Computed values

| crystal | symmetry | case | theory | remark | result |
|---|---|---|---|---|---|
| monoclinic ordered GaSe<sub>0.5</sub>S<sub>0.5</sub> | P2/m | - | MACE-MPA-0+D3(BJ) (machine-learned potential) | - | volume 23.5 Å³/atom |
| tetragonal ordered Sc<sub>0.625</sub>In<sub>0.375</sub>N | P4mm | substitutional Pb on the In site (site 2 of 3), 16.7% Pb | DFT-PBEsol | doubtful | net spin moment of the cell 0.101 μB; largest spin moment on one atom 0.022 μB |
| trigonal CuRh<sub>3</sub>Ti<sub>2</sub> | P-3m1 | (10-10) surface plane, 7.4 Å film | DFT-r2SCAN | - | density of states within about 0.2 eV of the Fermi level 0.735 states/eV per atom |
| In2Al2N3P | P3m1 | neutral Al vacancy (site 1 of 2), 32-atom cell, from the pure elements | DFT-PBEsol | - | formation energy 4.54 eV |
| rhombohedral NiPt<sub>3</sub> | R-3m | (11-20) surface plane, 4.1 Å film | DFT-PBEsol | - | density of states within about 0.2 eV of the Fermi level 1.822 states/eV per atom; spin polarisation near the Fermi level -54.22 %; largest spin moment on one atom 0.979 μB |
| monoclinic CoCa<sub>2</sub>TeO<sub>6</sub> | P2<sub>1</sub>/c | (010) surface plane, 11.2 Å film | rMS-RPBEl | - | largest spin moment on one atom 2.932 μB |
| tetragonal PtIrLaSi<sub>2</sub> | P4/nmm | - | vdW-DF-cx | doubtful: it includes the strain energy of another functional's geometry | formation energy -1.10 eV/atom |
| Ta2Pt2Se5Te3 | P3m1 | neutral Se-on-Te antisite (site 2 of 3), 36-atom cell | r2SCAN+D3(BJ) | - | density of states within about 0.4 eV of the Fermi level 0.389 states/eV per atom |
| orthorhombic Pd<sub>5</sub>Rh | Cmmm | - | WC | - | density of states within about 0.2 eV of the Fermi level 2.082 states/eV per atom |
| tetragonal Bi<sub>2</sub>Lu<sub>2</sub>Cs<sub>2</sub>S | I4/mmm | neutral Lu monovacancy, 35-atom cell, from the pure elements | r2SCAN+SOC | doubtful: it includes the strain energy of another functional's geometry | formation energy 2.86 eV |
| tetragonal CdLiAgSiSe<sub>4</sub> | I-4 | - | DFT-r2SCAN | - | density 4.792 g/cm³; mean distance to the nearest neighbour 2.410 Å; lattice constant a 5.791 Å; lattice constant c 11.81 Å; mean distance from Se to its 4 nearest neighbours 2.533 Å |
| MgIrZn2 | I-4m2 | - | DFT (LDA) | doubtful: it includes the strain energy of another functional's geometry | formation energy -0.25 eV/atom |